{"formula": "otherwise H-passivated Si(110) surface", "case": "reaction SiH3* + H* → SiH2* + H2(g) (elimination from an adsorbed fragment; the group's H leaves with the other site's H) at two bonded surface atoms (Ge-SiH3 and Ge-H), surface cell area 1.25 nm²", "xc": "transition-state theory on HSE06-D3(BJ)//r2SCAN+rVV10", "remark": "not checked against measurements; may be too high, as the path was followed without spin", "log10 of the rate constant in s⁻¹ at 400 °C": -3.8, "log10 of the rate constant in s⁻¹ at 600 °C": 0.0, "log10 of the rate constant in s⁻¹ at 800 °C": 2.5, "log10 of the rate constant in s⁻¹ at 1000 °C": 4.1}
{"formula": "hydrogen-passivated silicon (001) surface with 2×1 periodicity", "case": "reaction SiHCl3(g) + H* → SiHCl2* + HCl(g) (exchange with a surface group; the two bonds swap partners) at a surface Si atom, surface cell area 2.36 nm²", "xc": "transition-state theory on rev-vdW-DF2//r2SCAN+rVV10", "remark": "not checked against measurements", "log10 of the surface reaction rate constant in s⁻¹, starting from the adsorbed state, at 800 °C": 4.6}
{"formula": "hydroxylated low-cristobalite SiO2(101) with 4.9 non-geminal silanols per nm²", "case": "etch step (*O)2SiF2 + HF(g) + H2O(g) → (*O)SiF3 + *OH + H2O(g) (HF breaking the Si-O back bond, with H2O as the proton's relay; once the site has reacted with 1 HF), surface unit cell of 1.63 nm²", "xc": "transition-state theory on HSE06-D3(BJ)//r2SCAN+rVV10", "remark": "r2SCAN+rVV10 missed its lab check on barriers; the products lie above the transition state; the saddle may be that of another motion", "log10 of the surface reaction rate constant in s⁻¹ at 25 °C, from the adsorbed state": -2.9, "log10 of the surface reaction rate constant in s⁻¹ at 250 °C, from the adsorbed state": 3.8, "log10 of the surface reaction rate constant in s⁻¹ at 600 °C, from the adsorbed state": 7.4}